{"formula": "trigonal TiPt3S8", "sg": "P-3m1, No. 164", "xc": "HSE06+D3(BJ)", "remark": "doubtful: it includes the strain energy of another functional's geometry", "E_f [eV atom⁻¹]": -0.76}
{"formula": "tetragonal TiMnAu4Zn2", "sg": "P4/mmm, No. 123", "xc": "mBEEF", "remark": "doubtful: it includes the strain energy of another functional's geometry", "E_f [eV atom⁻¹]": -0.39}
{"formula": "triclinic Cs4AuI2Cl", "sg": "P-1, No. 2", "xc": "r2SCAN", "E_f [eV atom⁻¹]": -1.56}
{"formula": "rhombohedral Sc4PdNi3", "sg": "R-3m, No. 166", "xc": "HSE06", "remark": "doubtful: it includes the strain energy of another functional's geometry", "E_f [eV atom⁻¹]": -0.64}
{"formula": "LaAuSnS3", "sg": "Cmcm", "xc": "PET-OMat-S (machine-learned potential)", "E_f [eV atom⁻¹]": -1.04}
{"formula": "hexagonal Mg7Sn", "sg": "P-6m2, No. 187", "xc": "MACE-MPA-0 (machine-learned potential)", "E_f [eV atom⁻¹]": -0.05}
{"formula": "hexagonal Sr2FeCuP2", "sg": "P-6m2, No. 187", "xc": "PET-OMat-S (machine-learned potential)", "remark": "not the ground state", "E_f [eV atom⁻¹]": -0.65}
{"formula": "orthorhombic RuCu2", "sg": "Cmcm, No. 63", "xc": "r2SCAN", "E_f [eV atom⁻¹]": 0.27}
{"formula": "tetragonal YTaGa", "sg": "P4/nmm, No. 129", "xc": "PET-MAD-S 1.6 (machine-learned potential)", "E_f [eV atom⁻¹]": -0.46}
{"formula": "rhombohedral Al4BN4As", "sg": "R3m, No. 160", "xc": "vdW-DF3-opt2", "remark": "doubtful: it includes the strain energy of another functional's geometry", "E_f [eV atom⁻¹]": -0.92}
{"formula": "rock salt mercuric selenide", "sg": "Fm-3m, No. 225", "case": "starting from the I4/mmm structure", "xc": "MS2", "E_f [eV atom⁻¹]": -0.10, "measured": "HgSe (cubic, F-43m): formation enthalpy -59 kJ/mol"}
{"formula": "tetragonal HfAgGe2", "sg": "P4/nmm, No. 129", "xc": "BEEF-vdW", "E_f [eV atom⁻¹]": -0.23}
{"formula": "hexagonal K2Cu", "sg": "P6/mmm, No. 191", "xc": "r2SCAN", "E_f [eV atom⁻¹]": 0.54}
{"formula": "tetragonal Nb2TaAl", "sg": "P4/mmm, No. 123", "xc": "PET-OMat-S (machine-learned potential)", "E_f [eV atom⁻¹]": -0.17}
{"formula": "tetragonal U2W", "sg": "I4/mmm, No. 139", "xc": "HSE06", "E_f [eV atom⁻¹]": 0.24}
{"formula": "trigonal AlSiSb", "sg": "P-3m1, No. 164", "xc": "HSE06", "remark": "doubtful: it includes the strain energy of another functional's geometry", "E_f [eV atom⁻¹]": 0.02}
{"formula": "rhombohedral GaBPAs", "sg": "R3m, No. 160", "xc": "PET-MAD-S 1.6 (machine-learned potential)", "E_f [eV atom⁻¹]": -0.22}
{"formula": "hexagonal NbCo3B2", "sg": "P6/mmm, No. 191", "xc": "PET-OMat-S (machine-learned potential)", "E_f [eV atom⁻¹]": -0.40}
{"formula": "orthorhombic WHfS4", "sg": "Cmm2, No. 35", "xc": "rev-vdW-DF2", "E_f [eV atom⁻¹]": -1.13}
{"formula": "tetragonal UCu2Si2", "sg": "P4/nmm, No. 129", "xc": "HSE06", "remark": "doubtful: it includes the strain energy of another functional's geometry", "E_f [eV atom⁻¹]": -0.47}
{"formula": "InGa4P3Bi2", "sg": "R3m", "xc": "PBEsol", "E_f [eV atom⁻¹]": -0.08}
{"formula": "monoclinic WIr2", "sg": "C2/m, No. 12", "xc": "HSE06", "E_f [eV atom⁻¹]": -0.27}
{"formula": "tetragonal Mg7NiO8", "sg": "P4/mmm, No. 123", "xc": "PBEsol", "E_f [eV atom⁻¹]": -2.55}
{"formula": "HfTi5Ga2O2", "sg": "Amm2", "xc": "optB88-vdW", "remark": "doubtful: it includes the strain energy of another functional's geometry", "E_f [eV atom⁻¹]": -1.44}
{"formula": "monoclinic Y2Mn2CSi2", "sg": "C2/m, No. 12", "case": "ferromagnetically ordered", "xc": "MS-PBEl", "remark": "doubtful: it includes the strain energy of another functional's geometry", "E_f [eV atom⁻¹]": -0.55}
{"formula": "Cd4S3", "sg": "R-3m", "xc": "PET-OMat-S (machine-learned potential)", "E_f [eV atom⁻¹]": -0.37}
{"formula": "triclinic C9Cl5N", "sg": "P-1, No. 2", "xc": "PBEsol+D3(BJ)", "remark": "doubtful: it includes the strain energy of another functional's geometry", "E_f [eV atom⁻¹]": 0.26}
{"formula": "BaCaSeTe", "sg": "Cm", "xc": "PET-OMAD-S+D3(BJ) (machine-learned potential)", "E_f [eV atom⁻¹]": -1.86}
{"formula": "hexagonal Na2Hg2GeSn", "sg": "P-6m2, No. 187", "xc": "BEEF-vdW", "E_f [eV atom⁻¹]": -0.01}
{"formula": "trigonal Nb3Mn5Co3Ga", "sg": "P3m1, No. 156", "xc": "PBEsol", "E_f [eV atom⁻¹]": -0.23}
{"formula": "TlLiZnS2", "sg": "I-4m2", "xc": "LDA", "remark": "doubtful: it includes the strain energy of another functional's geometry", "E_f [eV atom⁻¹]": -0.85}
{"formula": "SrAuZnAs2", "sg": "I-4m2", "xc": "PET-MAD-S 1.6 (machine-learned potential)", "E_f [eV atom⁻¹]": -0.59}